Calculated properties

Crystal  Space group  Case  Method  Result
CdI2-type ZrTe2  -  +1% uniaxial strain along [11-20]  rev-vdW-DF2  volume 30 Å3/atom
C6H6N2OS2  P21  at 2 GPa  DD-PBE0  calculated band gap 3.4 eV